DFT results

crystal	space group	system	theory	depth of a free layer's highest filled level below the vacuum's [eV]	step in the vacuum level across a free layer [eV]	calculated excess of a free layer's band gap over the crystal's [eV]	net moment of a free layer [μB per nm²]	exfoliation energy [meV/Å²]
InSnSe	R-3m	orbitals: In Se Sn	r2SCAN+rVV10	4.74	0.00	0.00	0	17.0
SbTe2Se6	C2/m	-	vdW-DF-cx	5.40	0.00	0.00	0	25.4